1. orthorhombic Si₂CN₄ (space group Aea2, #41), W_Si center: r2SCAN meta-GGA closest tungsten–nitrogen distance, charge state +2 1.84 Å, off-center distance of the W dopant, charge state +2 0.07 Å, closest tungsten–nitrogen distance, charge state +1 1.89 Å, off-center distance of the W dopant, charge state +1 0.19 Å, closest tungsten–nitrogen distance, charge state 0 1.92 Å, off-center distance of the W dopant, charge state 0 0.29 Å